Computed values

[r2SCAN+SOC] W2NbHfC4 (space group Pmm2, #25): density of states within about 0.2 eV of the Fermi level = 0.376 states/eV per atom